Simulation summary

According to r2SCAN+rVV10, a V$_3$B$_2$ (201)/silver indium sulfide (110) stack (remark: this method failed a lab check: work of separation) has an ideal work of separation (W$_{sep}$) of 2.42 J m⁻².
According to r2SCAN+rVV10, a titanium monosilicide (210)/SrP (10-10) stack has a shortest interfacial contact distance of 2.28 Å and a dipole potential step across the interface of 2.12 eV.
At the r2SCAN+rVV10 level, an ytterbium (100)/barium molybdate (112) stack, fit 2 shows a shortest interfacial contact distance of 2.15 Å and a dipole potential step across the interface of -0.528 eV.
At the r2SCAN+rVV10 with HSE06 band edges level, zirconium silicate (110) covered by molybdenum (110) (remark: this method failed a lab check: a barrier's change between two metals on one substrate) shows an n-type SBH of 1.82 eV and a p-type SBH of 4.67 eV.